{"formula": "Ni3AsS", "case": "thin film exposing the (010) face, ~13 Å thick, indexed on the ordered crystal's axes, outermost S replaced by Te", "xc": "DFT-PBEsol", "electronic density of states near the Fermi level (within about 0.2 eV) [states/eV per atom]": 0.685}